Computed values

Formula & Space group & Functional & ω$_{p}$ [eV] & rms band velocity at the Fermi level [×10⁵ m/s] & ρ·λ [×10⁻¹⁶ Ω m²] & ħω_p,min [eV] & Maximum plasma frequency [eV] & Product of bulk resistivity and mean free path (ρ$_{0λ}$) along the optimal axis [×10⁻¹⁶ Ω m²] \\
\hline
MnRh$_{4}$ZnGa$_{2}$ & P4/mmm & r²SCAN & 4.24 & 5.01 & 14.5 & 4.04 & 4.33 & 14.0 \\